First-principles data

When NiCo2Se4 in Fd-3m (on the lattice of NiCo2S4) is calculated with r2SCAN, the mean nearest-neighbor separation is 2.167 Å and the mean distance d_avg of the 4 nearest atoms from the Se site is 2.226 Å.